{"formula": "RbNaCdSe2", "sg": "I-4m2", "xc": "HSE03", "calculated band gap [eV]": 1.9}
{"formula": "LiCdInSe3", "sg": "Cm", "case": "(001) in-plane biaxial strain of +2.4%, no out-of-plane cell relaxation", "xc": "DFT (r2SCAN)", "remark": "without LO-TO splitting", "highest zone-center phonon [cm⁻¹]": 330}